formula & symmetry & system & theory & work function Φ [eV] \\
\hline
Ca5PdAu4 & - & (110) surface slab, about 8 Å thick, with Cu for the outermost Au & r2SCAN & 2.83 \\
tetragonal ZrNi4P2(001) surface & P42/mnm & 3.5 Å film & PBEsol & 4.63 \\
Sn3TeSe8 & - & iodine-on-selenium substitution (next to 3 Sn) in a sheet, 1 in 24 & r2SCAN & 5.08 \\
rhombohedral PtCu6(10-11) surface & R-3m & 6.9 Å film & r²SCAN+D3(BJ) & 4.36 \\